{"formula": "HfMoN2", "sg": "P-6m2", "case": "(11-20) surface, 8.8 Å film", "xc": "PBEsol", "E_surf [J/m2]": 2.4}
{"formula": "InGaS3", "sg": "Cc", "case": "(010) surface, 10.0 Å film", "xc": "PET-OMAD-S (machine-learned potential)", "E_surf [J/m2]": 0.6}
{"formula": "Ta2Si", "sg": "I4/mcm", "case": "(101) surface, 9.7 Å film", "xc": "PBE", "remark": "doubtful: it includes the strain energy of another functional's geometry", "E_surf [J/m2]": 2.7}
{"formula": "Ta2VC3 (001) surface", "sg": "Immm", "case": "9.3 Å film", "xc": "PBE", "E_surf [J/m2]": 3.4}
{"formula": "CoNiAl2", "sg": "I4/mmm", "case": "(100) surface, 8.1 Å film", "xc": "PBE", "E_surf [J/m2]": 1.7}
{"formula": "Ta3Ge4Si2 (001) surface", "sg": "C2", "case": "13.4 Å film", "xc": "LDA", "remark": "doubtful: it includes the strain energy of another functional's geometry", "E_surf [J/m2]": 2.4}
{"formula": "2H-AlP (10-10) surface", "case": "6.7 Å film", "xc": "PBEsol", "remark": "doubtful: it includes the strain energy of another functional's geometry", "E_surf [J/m2]": 0.9}
{"formula": "ordered KPbP0.5Sb0.5 (11-20) surface", "sg": "P3m1", "case": "8.9 Å film", "xc": "PBE", "E_surf [J/m2]": 0.3}
{"formula": "IrPt2 (001) surface", "sg": "Immm", "case": "12.5 Å film", "xc": "MACE-MPA-0 (machine-learned potential)", "E_surf [J/m2]": 2.0}
{"formula": "chalcopyrite CuGaSe2 (110) surface", "case": "4.0 Å film", "xc": "PET-MAD-S 1.6+D3(BJ) (machine-learned potential)", "E_surf [J/m2]": 0.5}
{"formula": "Th2S3-type Ti2O3", "sg": "Pnma", "case": "(100) surface, 3.9 Å film", "xc": "MACE-MPA-0+D3(BJ) (machine-learned potential)", "E_surf [J/m2]": 1.3}
{"formula": "ordered NbAs0.5P0.5 (010) surface", "sg": "Pc", "case": "9.6 Å film", "xc": "PBE", "E_surf [J/m2]": 1.9}
{"formula": "HfTiS4", "sg": "Pc", "case": "(010) surface, 6.2 Å film", "xc": "PBE", "E_surf [J/m2]": 0.2}
{"formula": "MgHgZnTe3 (11-20) surface", "sg": "P3m1", "case": "11.2 Å film", "xc": "PBE", "E_surf [J/m2]": 0.3}
{"formula": "ordered K0.5Na0.5H (110) surface", "sg": "P4/mmm", "case": "12.8 Å film", "xc": "rSCAN", "remark": "doubtful: it includes the strain energy of another functional's geometry", "E_surf [J/m2]": 0.1}
{"formula": "rock-salt ScN (001) surface", "case": "11.2 Å film", "xc": "PBEsol", "E_surf [J/m2]": 1.3}
{"formula": "CoPd (110) surface", "sg": "Pmmm", "case": "8.5 Å film", "xc": "r2SCAN", "remark": "doubtful: it includes the strain energy of another functional's geometry", "E_surf [J/m2]": 1.7}
{"formula": "InTe", "sg": "C2/m", "case": "(110) surface, 8.3 Å film", "xc": "PW91", "remark": "doubtful: it includes the strain energy of another functional's geometry", "E_surf [J/m2]": 0.1}
{"formula": "monoclinic ZrO2 (010) surface", "sg": "P21/c", "case": "10.5 Å film", "xc": "PET-OMat-S (machine-learned potential)", "E_surf [J/m2]": 2.2, "experimental value": "ZrO2 (monoclinic, P21/c): mean surface energy 2.9 J/m² (surface enthalpy, hydrated surface, averaged over facets, calorimetry on nanoparticles)"}
{"formula": "InGaAl2Sb4", "sg": "R3m", "case": "(11-20) surface, 11.0 Å film", "xc": "PBEsol", "E_surf [J/m2]": 0.5}
{"formula": "HfWO4", "sg": "Pmn21", "case": "(100) surface, 9.1 Å film", "xc": "LDA", "remark": "doubtful: it includes the strain energy of another functional's geometry", "E_surf [J/m2]": 1.5}
{"formula": "HfZrCN (11-20) surface", "sg": "R3m", "case": "6.5 Å film", "xc": "MACE-MPA-0 (machine-learned potential)", "E_surf [J/m2]": 2.8}
{"formula": "In2AlAs3 (11-20) surface", "sg": "P3m1", "case": "6.4 Å film", "xc": "revPBE", "remark": "doubtful: it includes the strain energy of another functional's geometry", "E_surf [J/m2]": 0.4}
{"formula": "ordered ZnS0.5Te0.5 (11-20) surface", "sg": "R3m", "case": "4.0 Å film", "xc": "SevenNet-l3i5 (machine-learned potential)", "E_surf [J/m2]": 0.1}
{"formula": "Cu6Zn (100) surface", "sg": "C2/m", "case": "15.4 Å film", "xc": "PBEsol", "E_surf [J/m2]": 1.9}
{"formula": "Ga4AlAs5", "sg": "Imm2", "case": "(100) surface, 8.1 Å film", "xc": "r2SCAN+D3(BJ)", "remark": "doubtful: it includes the strain energy of another functional's geometry", "E_surf [J/m2]": 0.9}
{"formula": "WCoB (001) surface", "sg": "Pnma", "case": "13.1 Å film", "xc": "PBE", "remark": "doubtful: it includes the strain energy of another functional's geometry", "E_surf [J/m2]": 4.0}
{"formula": "zinc-blende CuCl (110) surface", "sg": "F-43m", "case": "5.6 Å film", "xc": "r2SCAN", "E_surf [J/m2]": 0.0}
{"formula": "CrSe (11-20) surface", "sg": "P63/mmc", "case": "5.5 Å film", "xc": "PBEsol", "remark": "not the ground state", "E_surf [J/m2]": 0.8}
{"formula": "ordered AlP0.6As0.4 (11-20) surface", "sg": "R3m", "case": "4.0 Å film", "xc": "PBE", "E_surf [J/m2]": 0.6}
{"formula": "HgGeSe2", "sg": "Pmn21", "case": "(100) surface, 9.8 Å film", "xc": "PBEsol", "E_surf [J/m2]": 0.4}
{"formula": "InAlN2", "sg": "R3m", "case": "(11-20) surface, 9.9 Å film", "xc": "LDA", "remark": "doubtful: it includes the strain energy of another functional's geometry", "E_surf [J/m2]": 1.8}